Simulation summary

wurtzite ZnO [P63mc], S on O's site next to a vacancy of Zn, charge -1, spin 1/2, about Cs symmetry, nucleus: Zn with 3 O at 1.95 to 1.96 Å and 1 S at 2.30 Å, 2.3 Å from the atom with the most spin, mean of 2 alike; r2SCAN on HSE06 geometries (remark: this charge is never the stable one); zinc-67 nuclear quadrupole coupling constant (NQCC): 11.5 MHz; spin-up minus spin-down electron count in the atom's Voronoi cell: 0.021 electrons
IGZO [P2/m], In-site W, Ga and Zn ordered in rows, charge +2, spin 1/2, on the In site with 6 O at a mean 2.19 Å, about Ci symmetry, nucleus: Zn with 4 O at 1.96 to 2.06 Å, 3.58 Å from the atom with the most spin, mean of 2 alike; r2SCAN on HSE06 geometries (remark: sensitive to the k-mesh); zinc-67 nuclear quadrupole coupling constant (NQCC): 9.60 MHz; spin-up minus spin-down electron count in the atom's Voronoi cell: 0.002 electrons
α-Al2O3 [R-3c], N on O's site next to Zn on Al's site, charge 0, spin 1, about C1 symmetry, nucleus: Zn with 5 O at 1.91 to 2.22 Å and 1 N at 2.28 Å, part of the defect, 2.28 Å from the atom with the most spin; r2SCAN on HSE06 geometries; zinc-67 nuclear quadrupole coupling constant (NQCC): 23.4 MHz; spin-up minus spin-down electron count in the atom's Voronoi cell: 0.053 electrons
cassiterite (tin dioxide), Sn-site Ga paired with Sn-site Zn, charge -2, spin 1/2, about Cs symmetry, nucleus: Zn with 6 O at 2.04 to 2.29 Å, part of the defect, 2.29 Å from the atom with the most spin; HSE; zinc-67 nuclear quadrupole coupling constant (NQCC): 10.5 MHz; quadrupolar asymmetry parameter ηQ: 0.26; spin-up minus spin-down electron count in the atom's Voronoi cell: -0.003 electrons; local s-channel spin population (PAW-sphere projection): -0.001 electrons; site-projected net spin of p character (PAW sphere): -0.002 electrons; d-orbital spin population in the atom's PAW sphere: 0.001 electrons